| crystal | case | method | remark | result |
|---|---|---|---|---|
| clean Si(001)-2×1 at an in-plane strain of +1.5% | reaction SiH3CH3(g) → SiH2CH3* + H* (dissociative adsorption) at the two atoms of one dimer (bare Si and bare Si), surface cell area 2.44 nm² | transition-state theory on RPBE//r²SCAN+rVV10 | r2SCAN+rVV10 missed its lab check on barriers | log10 of the number of barrier crossings per second per free site from the gas at 1 Torr, 400 °C -0.2; log10 of the number of barrier crossings per second per free site from the gas at 1 Torr, 600 °C 0.3; log10 of the number of barrier crossings per second per free site from the gas at 1 Torr, 800 °C 0.6; log10 of the number of barrier crossings per second per free site from the gas at 1 Torr, 1000 °C 0.9 |
| otherwise H-covered Ge(001)-2×1 | reaction NH3(g) → NH2* + H* (dissociative adsorption) at the two atoms of one dimer (bare Ge and bare Ge), 2.56 nm² cell | transition-state theory on rev-vdW-DF2//r²SCAN+rVV10 | r2SCAN+rVV10 missed its lab check on barriers | log10 of the number of barrier crossings per second per free site from the gas at 1 Torr, 300 °C 0.1; log10 of the number of barrier crossings per second per free site from the gas at 1 Torr, 400 °C 0.4; log10 of the number of barrier crossings per second per free site from the gas at 1 Torr, 500 °C 0.7; base-10 logarithm of the rate constant (s⁻¹) at 300 °C, with the adsorbed state as the initial state 2.4; base-10 logarithm of the rate constant (s⁻¹) at 400 °C, with the adsorbed state as the initial state 3.8; base-10 logarithm of the rate constant (s⁻¹) at 500 °C, with the adsorbed state as the initial state 4.9 |
| Si₀.₅Ge₀.₅(100)-(2×1) with one H per dimer atom | etch step (*Si)2(*SiH)GeH + HCl(g) → (*Si)(*SiH)GeHCl + *SiH (HCl breaking the Ge-Si back bond), initial Ge site coordination: 1 H at 1.54 Å + 3 Si at 2.40/2.41/2.44 Å, A_cell = 1.22 nm² | transition-state theory on r²SCAN+rVV10 | this method missed its lab check on barriers; a lower path may exist; one random arrangement of the alloy; other bonds change too | common logarithm of the reaction frequency per free site in s⁻¹ at 25 °C, gas supplied at 1 Torr -25.0; common logarithm of the reaction frequency per free site in s⁻¹ at 250 °C, gas supplied at 1 Torr -13.0; common logarithm of the reaction frequency per free site in s⁻¹ at 600 °C, gas supplied at 1 Torr -6.6; base-10 logarithm of the forward rate constant in s⁻¹ at 25 °C, with the adsorbed state as the initial state -18.7; base-10 logarithm of the forward rate constant in s⁻¹ at 250 °C, with the adsorbed state as the initial state -5.6 |
| α-cristobalite SiO₂(101) surface with 4.9 single silanol groups/nm² | reaction O-H* + SiH3(NMe2) → O-SiH3* + HNMe2 (first ligand exchange), 1.63 nm² surface cell | transition-state theory on HSE06-D3(BJ)//r²SCAN+rVV10 | r2SCAN+rVV10 missed its lab check on barriers | log10 of the number of barrier crossings per second per free site from the gas at 1 Torr and 100 °C 3.5; log10 of the number of barrier crossings per second per free site from the gas at 1 Torr and 200 °C 2.7; log10 of the number of barrier crossings per second per free site from the gas at 1 Torr and 300 °C 2.2; log10 of the number of barrier crossings per second per free site from the gas at 1 Torr and 400 °C 1.9; log_10 k(100 °C) for barrier crossing by the adsorbed reactant (k in s⁻¹) 5.5; log_10 k(200 °C) for barrier crossing by the adsorbed reactant (k in s⁻¹) 6.7 |
| clean α-Al₂O₃(0001) | etch step *AlCl + HCl(g) → *AlCl-Cl + H (on 1 O) (HCl splitting its H-Cl bond; once the site has reacted with 1 HCl), surface unit cell of 1.37 nm² | transition-state theory on HSE06-D3(BJ)//r²SCAN+rVV10 | not checked against measurements; a barrierless path may exist | common logarithm of the reaction frequency per free site in s⁻¹ at 250 °C, gas supplied at 1 Torr 3.2; common logarithm of the reaction frequency per free site in s⁻¹ at 600 °C, gas supplied at 1 Torr 2.8; base-10 logarithm of the forward rate constant in s⁻¹ at 25 °C, with the adsorbed state as the initial state -1.0; base-10 logarithm of the forward rate constant in s⁻¹ at 250 °C, with the adsorbed state as the initial state 4.7; base-10 logarithm of the forward rate constant in s⁻¹ at 600 °C, with the adsorbed state as the initial state 7.7 |
| otherwise H-covered GaN(0001), with one In atom in the nearest like top site that isn't bonded to the site | reaction NH3(g) + CH3* → NH2* + CH4(g) (exchange with a surface group; the molecule's H atom bonds to the surface group's C atom, and the rest of the molecule stays on the surface) at a surface Ga atom, H on three top atoms in four, a neighbouring Ga bears H, 1.05 nm² cell | transition-state theory on ωB97M-V//r²SCAN+rVV10 | not checked against measurements | log10 of the number of barrier crossings per second per free site from the gas at 1 Torr, 700 °C 3.1; log10 of the number of barrier crossings per second per free site from the gas at 1 Torr, 900 °C 2.9; log10 of the number of barrier crossings per second per free site from the gas at 1 Torr, 1100 °C 2.8; base-10 logarithm of the rate constant (s⁻¹) at 700 °C, with the adsorbed state as the initial state 4.7; base-10 logarithm of the rate constant (s⁻¹) at 900 °C, with the adsorbed state as the initial state 6.1; base-10 logarithm of the rate constant (s⁻¹) at 1100 °C, with the adsorbed state as the initial state 7.1 |
| otherwise H-covered 4H-SiC(000-1) | reaction N2(g) → N2* (addition to dangling bonds; one N atom bonds to each site) at two neighbouring top atoms (bare C and bare C), 0.98 nm² cell | transition-state theory on rev-vdW-DF2//r²SCAN+rVV10 | r2SCAN+rVV10 missed its lab check on barriers; a spin crossing wasn't calculated; its electronic state is in doubt | log10 of the number of barrier crossings per second per free site from the gas at 1 Torr, 1100 °C 2.1; log10 of the number of barrier crossings per second per free site from the gas at 1 Torr, 1350 °C 2.3; log10 of the number of barrier crossings per second per free site from the gas at 1 Torr, 1600 °C 2.6 |
| bare anatase TiO2(101) | etch step CHF3(g) → CHF2 (on 1 O and 1 Ti) + F (on 1 Ti) (CHF3 breaking its C-F bond), 1.16 nm² cell | transition-state theory on rev-vdW-DF2//r²SCAN+rVV10 | not checked against measurements | common logarithm of the reaction frequency per free site in s⁻¹ at 25 °C, gas supplied at 1 Torr -19.0; common logarithm of the reaction frequency per free site in s⁻¹ at 250 °C, gas supplied at 1 Torr -10.2; common logarithm of the reaction frequency per free site in s⁻¹ at 600 °C, gas supplied at 1 Torr -5.2; base-10 logarithm of the forward rate constant in s⁻¹ at 25 °C, with the adsorbed state as the initial state -13.7; base-10 logarithm of the forward rate constant in s⁻¹ at 250 °C, with the adsorbed state as the initial state -2.7; base-10 logarithm of the forward rate constant in s⁻¹ at 600 °C, with the adsorbed state as the initial state 3.3 |
| (100) surface of δ-ZnCl₂ | ligand transfer Cl* + HCOOH → HCOO* + HCl, which hands HCOO to a top Zn atom (originally bonded to 4 Cl), surface unit cell of 1.82 nm² | transition-state theory on RPBE//r²SCAN+rVV10 | r2SCAN+rVV10 missed its lab check on barriers; a lower path may exist | common logarithm of the reaction frequency per free site in s⁻¹ at 150 °C, gas supplied at 1 Torr -16.1; common logarithm of the reaction frequency per free site in s⁻¹ at 250 °C, gas supplied at 1 Torr -12.8; common logarithm of the reaction frequency per free site in s⁻¹ at 350 °C, gas supplied at 1 Torr -10.5 |
| β-Si₃N₄(0001) terminated with 6.0 NH₂/nm² and 6.0 NH/nm² | etch step (*N)2Si(OH)2 + HCOOH(g) → (*N)Si(OCHO)(OH)2 + *NH (HCOOH breaking the Si-N back bond; once the site has reacted with 1 H2O; the site also has a dative bond to *NH2), surface unit cell of 1.50 nm² | transition-state theory on r²SCAN+rVV10 | this method missed its lab check on barriers | common logarithm of the reaction frequency per free site in s⁻¹ at 250 °C, gas supplied at 1 Torr -19.8; common logarithm of the reaction frequency per free site in s⁻¹ at 600 °C, gas supplied at 1 Torr -11.6; base-10 logarithm of the forward rate constant in s⁻¹ at 25 °C, with the adsorbed state as the initial state -35.6; base-10 logarithm of the forward rate constant in s⁻¹ at 250 °C, with the adsorbed state as the initial state -15.3; base-10 logarithm of the forward rate constant in s⁻¹ at 600 °C, with the adsorbed state as the initial state -4.5 |
| clean Si₀.₂₅Ge₀.₇₅(001)-(2×1) | reaction AsH3(g) → AsH2* + H* (dissociative adsorption) at the two atoms of one dimer (bare Si and bare Si), surface cell area 2.51 nm² | transition-state theory on r²SCAN+rVV10 | this method missed its lab check on barriers; one random arrangement of the alloy | log10 of the number of barrier crossings per second per free site from the gas at 1 Torr, 500 °C 4.5; base-10 logarithm of the rate constant (s⁻¹) at 300 °C, with the adsorbed state as the initial state 7.5; base-10 logarithm of the rate constant (s⁻¹) at 400 °C, with the adsorbed state as the initial state 8.2; base-10 logarithm of the rate constant (s⁻¹) at 500 °C, with the adsorbed state as the initial state 8.8 |
| fluorinated wurtzite ZnO(10-10), with 11.9 F per nm² | ligand transfer F* + BBr3 → Br* + BFBr2, which hands Br to a top Zn atom (originally bonded to 4 F and 1 O), 1.34 nm² cell | transition-state theory on rev-vdW-DF2//r²SCAN+rVV10 | r2SCAN+rVV10 missed its lab check on barriers; a barrierless path may exist; a higher saddle may lie on the way; much of the barrier may be the way back from a partly reacted state; the barrier may be largely the molecule's release from another site; the surface is metastable, as it has a lower form | common logarithm of the reaction frequency per free site in s⁻¹ at 150 °C, gas supplied at 1 Torr 3.3; common logarithm of the reaction frequency per free site in s⁻¹ at 250 °C, gas supplied at 1 Torr 2.9; common logarithm of the reaction frequency per free site in s⁻¹ at 350 °C, gas supplied at 1 Torr 2.6; base-10 logarithm of the forward rate constant in s⁻¹ at 150 °C, with the adsorbed state as the initial state 8.2; base-10 logarithm of the forward rate constant in s⁻¹ at 250 °C, with the adsorbed state as the initial state 9.3; base-10 logarithm of the forward rate constant in s⁻¹ at 350 °C, with the adsorbed state as the initial state 10.1 |